[DFT (r2SCAN)] GeNb3S6 [P63/mcm]: incompressibility = 69 GPa
[r²SCAN+rVV10] C10H11BrO2 [P21]: number of 4p electrons per bromine atom in filled states = 5.0, mean energy of the filled bromine 4p states measured from the valence band edge = -2.30 eV
[DFT (r2SCAN)] La2NiPdAs2 [P-6m2]: absorption cross section per unit volume of a small sphere in water from 400 to 700 nm = 14 μm²/μm³, absorption cross section per unit volume of a small sphere in water from 700 to 1350 nm = 3.8 μm²/μm³
[hybrid DFT (HSE06)] RhGeTe [P21]: calculated smallest direct gap = 0.57 eV, calculated band gap with SOC = 0.31 eV, calculated minimum direct band gap with spin-orbit coupling = 0.58 eV
[DFT (r2SCAN)] La3NiPd2 [P21/m]: plasma energy = 3.06 eV, root-mean-square Fermi velocity = 3.46 ×10⁵ m/s, product of electrical resistivity ρ and carrier mean free path λ = 19.6 ×10⁻¹⁶ Ω m², smallest intraband plasma frequency = 2.53 eV, maximum Drude plasma frequency = 3.73 eV, ρ × λ (best axis) = 13.5 ×10⁻¹⁶ Ω m²
[r²SCAN+rVV10] KGaSb [Pmmn], 121Sb Mössbauer spectrum: Sb Mössbauer shift δ (w.r.t. InSb) = 0.00 mm/s, Sb quadrupole interaction eQV_zz = 6.69 mm/s, electric field gradient V_zz at Sb = -15.3 ×10²¹ V/m², Sb-site field-gradient asymmetry parameter = 0.14
[DFT (r2SCAN)] Zr5Pb3Sb [P63/mcm]: R(450 nm) = 47 %, R(550 nm) = 43 %, R(633 nm) = 50 %, R(650 nm) = 52 %
[DFT (r2SCAN)] La3CoSi3 [C2/m]: La 5d partial density of states at the Fermi level per eV per La atom = 0.64, La 4f partial density of states at the Fermi level per eV per La atom = 0.063, Co 3d partial density of states at the Fermi level per eV per Co atom = 0.59, Si 3p partial density of states at the Fermi level per eV per Si atom = 0.22
[DFT (r2SCAN)] Cr3Ga [P4/mmm]: magnetisation μ_0M = 0.64 T, spin polarization ratio at the Fermi level = -67 %
[r²SCAN+rVV10] Tl2CeAg2S4 [C2/m]: modulus of rigidity (G) = 18.4 GPa, modulus of elasticity = 48.8 GPa, transverse contraction ratio = 0.32, crystal density = 6.85 g cm⁻³, B = 45.5 GPa, universal anisotropy index A^U = 0.37
[DFT (r2SCAN)] MnRuAs2 [Pmn21]: elastic constant C44 = 104 GPa, elastic constant C55 = 49.0 GPa, elastic constant C66 = 91.4 GPa
[DFT (r2SCAN)] Ag5Se2S [Imm2] (remark: metallic, and in good metals electrons carry most of the heat): B/G = 4.89, longitudinal acoustic velocity = 2.96 km s⁻¹, transverse speed of sound = 1.19 km s⁻¹, Debye-averaged speed of sound = 1.34 km s⁻¹, θ_Debye = 143 K, minimum phonon thermal conductivity = 0.38 W/mK
[DFT (r2SCAN)] La3Cu2Si4 [C2/m]: elastic constant C46 = -3.5 GPa
[DFT (r2SCAN)] TiNbGeC [P-6m2]: unscreened Drude plasma energy = 4.82 eV, minimum principal-axis bare plasma energy ħω_p,min = 3.69 eV, energy of the lowest plasmon mode = 20.81 eV, solar absorptance α_s (opaque) = 44 %, visible transmittance T_vis at a film thickness of 10 nm = 29 %, spectral extent of optical hyperbolicity = 0.00 eV
[DFT (r2SCAN)] Sc4GeSe2S [P2/m]: mean imaginary part of the interband dielectric function from 800 to 2500 nm = 8.7
[DFT (r2SCAN)] Ag2MnCr2Se6 [C2/m]: electron effective mass along the a axis = 0.79 m_0, electron effective mass along b = 2.1 m_0, electron effective mass perpendicular to the ab plane = 7.4 m_0
[r²SCAN+rVV10] AcSCl [P21/c]: mean energy of the filled chlorine 3p states measured from the valence band edge = -2.89 eV
[DFT (r2SCAN)] Li8Sb2Se [Immm]: average electron effective mass = 0.44 m_0
[DFT (r2SCAN)] BaTi2F10 [C2/c]: pressure derivative of the band gap = 41.0 meV/GPa, calculated volume deformation potential of the band gap a_V = -2.12 eV, B = 51.7 GPa
[DFT (r2SCAN)] GeSi3O8 [P3221]: modulus of rigidity (G) = 39.4 GPa, modulus of elasticity = 89.9 GPa, transverse contraction ratio = 0.14, crystal density = 3.07 g cm⁻³, B = 41.0 GPa, universal anisotropy index A^U = 0.69
[DFT (r2SCAN)] La2HfRh4As3 [P-4m2]: absorption cross section per unit volume of a small sphere in water from 400 to 700 nm = 11 μm²/μm³, absorption cross section per unit volume of a small sphere in water from 700 to 1350 nm = 4.8 μm²/μm³
[r²SCAN+rVV10] In3AsSe6 [P-1]: electric field gradient V_zz at As = -13.3 ×10²¹ V/m², As-site field-gradient asymmetry parameter = 0.47, unsigned quadrupole coupling constant (QCC) of As = 99.8 MHz, highest pure quadrupole resonance frequency of arsenic = 51.7 MHz
[hybrid DFT (HSE06)] HfTi2Te4 [C2/m]: magnitude of the largest Ti magnetic moment within atomic spheres = 0.95 Bohr magnetons, magnitude of the largest Hf magnetic moment within atomic spheres = 0.17 Bohr magnetons
[DFT (r2SCAN)] Ca3ScIn4 [P4/mmm]: formation enthalpy = -0.56 eV/atom
[r²SCAN+U] MnSe2O5 [C2/c]: average spin moment per Mn atom including induced moments = 5 Bohr magnetons
[DFT (r2SCAN)] VO(SeO4) [C2/c]: elastic constant C46 = -9.3 GPa
[DFT (r2SCAN)] Y3Ni2Al9 [Immm]: mean net atomic charge of Y from Bader analysis = 1.53 e, mean net atomic charge of Ni from Bader analysis = -2.23 e, mean net atomic charge of Al from Bader analysis = -0.01 e
[DFT (r2SCAN)] PrPt4B [P6/mmm]: CIELAB lightness L* = 82, a* value = -1, CIELAB yellow-blue coordinate b* = 4, C*_ab = 4
[DFT (r2SCAN)] Co3Ni [Pmm2]: elastic constant C11 = 368 GPa, elastic constant C12 = 128 GPa, elastic constant C13 = 206 GPa, elastic constant C22 = 426 GPa, elastic constant C23 = 113 GPa, elastic constant C33 = 353 GPa
[DFT (r2SCAN)] Pd9Au2Zn [P4/mmm]: mean net atomic charge of Pd from Bader analysis = -0.03 e, mean net atomic charge of Au from Bader analysis = -0.16 e, mean net atomic charge of Zn from Bader analysis = 0.59 e
[r²SCAN+rVV10] AgScCl4 [C2/m]: electric field gradient V_zz at Ag = 9.63 ×10²¹ V/m², Ag-site field-gradient asymmetry parameter = 0.12, electric field gradient V_zz at Sc = -3.03 ×10²¹ V/m², Sc-site field-gradient asymmetry parameter = 0.43, unsigned quadrupole coupling constant (QCC) of Sc = 16.1 MHz, highest pure quadrupole resonance frequency of scandium = 3.39 MHz
[r²SCAN+rVV10] CrTa4Se4 [Pbam]: Cr 3d partial density of states at the Fermi level per eV per Cr atom = 0.18, Ta 5d partial density of states at the Fermi level per eV per Ta atom = 0.26, Se 4p partial density of states at the Fermi level per eV per Se atom = 0.055